Simulation summary

| Formula | Case | Method | Remark | Result |
|---|---|---|---|---|
| P6/mmm VB2(10-11) contact on Pnma BeAl2O4(100) | - | r2SCAN+rVV10 with HSE06 band edges | this method failed a lab check: a barrier's change between two metals on one substrate | electron barrier height 4.72 eV; hole barrier height 3.69 eV |
| Ti gate electrode on amorphous HfSiO4 | - | r2SCAN with HSE06 band edges | a learned potential made the glass; doubtful | hole barrier height 4.861 eV |
| substitutional Se on the Ge/Si site at the NiSi0.5Ge0.5(10-1)/Si0.5Ge0.5(111) interface | areal density 1.88 × 10¹⁴ cm⁻² | r²SCAN | an idealized interface; this method failed its lab check | Schottky barrier height for electrons 0.25 eV; p-type Schottky barrier height 0.35 eV |
| CuAu(101) on a LiF(001) substrate | - | r2SCAN+rVV10 | this method failed a lab check: a work of adhesion's change between two substrates | work of separation 0.39 J/m^2; metal–substrate work of adhesion W_a (not exceeding 2σ_metal) 0.39 J/m^2; wetting angle θ 136 ° |
| TiAl(101) on ZrO2(100) (polar orthorhombic hafnia structure) | - | r2SCAN+rVV10 | - | interface spacing 1.37 Å |
| amorphous Al2Ca2O5 on Si | - | dielectric-dependent PBE0 | a learned potential made the glass; this method failed its lab check | calculated gate dielectric bandgap 6.349 eV |
| amorphous Zr0.7Ti0.3O2 on Si | - | r²SCAN | a learned potential made the glass; this method failed its lab check | density of the dielectric 4.862 g/cc; ε_inf (insulator) 4.776 |
| R-3m B(10-11) on P-3m1 CaMg2As2(0001) | - | r2SCAN+rVV10 with HSE06 band edges | - | valence band step from CaMg2As2 to B 0.37 eV; conduction band step from CaMg2As2 to B 0.58 eV |
| R-3c TeO3(10-11) on P213 RuSi(100) | - | r2SCAN+rVV10 with HSE06 band edges | - | valence band step from RuSi to TeO3 -3.01 eV; conduction band step from RuSi to TeO3 -0.56 eV |
| TiAl2/InAlAs2(110) Schottky junction | - | r2SCAN with HSE06 band edges | this method failed its lab check | electron barrier height 0.39 eV; hole barrier height 0.97 eV |
| crystalline Nb3YN4 gate electrode on amorphous Al2O3, interfacial oxygen 7 nm⁻² | - | r²SCAN | a learned potential made the glass | work function of the separated electrode 3.998 eV |
| NiGa on InGaAs2(001) | - | r2SCAN with HSE06 band edges | this method failed a lab check: a barrier's change between two contacts on one III–V crystal; this method failed a lab check: a barrier's change between two nitrides or other such compounds on Si or Ge | electron barrier height 0.08 eV; hole barrier height 0.44 eV |
| Cr(110) on a B-ended ScB2(11−21) substrate | - | r2SCAN+rVV10 | - | work of separation 4.52 J/m^2; metal–substrate work of adhesion W_a (not exceeding 2σ_metal) 4.52 J/m^2; wetting angle θ 64 °; interface spacing 1.55 Å |
| PtSn/Ge(001) Schottky junction | - | r²SCAN | - | specific interface energy γ_i 0.69 J/m^2 |
| P31c Si3N4(10-10)/P-3m1 HfS2(0001) heterojunction | - | r2SCAN+rVV10 with HSE06 band edges | - | valence band step from HfS2 to Si3N4 0.82 eV; conduction band step from HfS2 to Si3N4 5.12 eV |
| Pm-3m ZrIr3(100)/P63/mmc AuSn(10-10) stack | - | r2SCAN+rVV10 | - | work of separation 3.15 J/m^2; shortest interatomic distance across the interface 2.59 Å; contact potential difference Φ(ZrIr3) − Φ(AuSn) 0.79 eV |